Calculated properties

A rhodium interstitial (Rh_i) in baddeleyite-type HfO2 (overall spin moment 1 μB when the defect charge is +2, 0 μB when it is +1) was studied in HSE06 (remark: the host also self-traps holes; such barriers missed their lab check, and real ones can be far lower), where its height of the crossing point above the initial-state minimum in the configuration coordinate diagram, hole capture at q = +1 equals 0.55 eV and its Marcus barrier for hole capture in charge state +1 equals 0.43 eV.